Task: estimate the r2SCAN+rVV10 result for BaSe3 (space group No. 18).
Answer: second-order elastic constant C11 55.7 GPa, second-order elastic constant C12 15.6 GPa, second-order elastic constant C13 12.5 GPa, second-order elastic constant C22 59.4 GPa, second-order elastic constant C23 20.9 GPa and second-order elastic constant C33 71.1 GPa

Task: estimate the r2SCAN+rVV10 result for C16H20N6O8Zn (space group No. 2).
Answer: average Bader volume of Zn 9.4 Å^3, average Bader volume of C 8.0 Å^3, average Bader volume of O 16.7 Å^3, average Bader volume of N 12.9 Å^3 and average Bader volume of H 3.9 Å^3

Q: What does r2SCAN+rVV10 give for C32H26CuN8O10 (space group P-1)?
A: The separation of the two highest valence bands in the VBM spin channel is 0.62 eV and the magnitude of the VBM offset between spin channels is 0.40 eV.

Q: What does r2SCAN+rVV10 give for RaGdAgS3 (space group No. 12)?
A: The me* along b is 0.34 m_0, the me* along c is 0.43 m_0 and the conduction-band effective mass along the bc-plane normal is 1.2 m_0.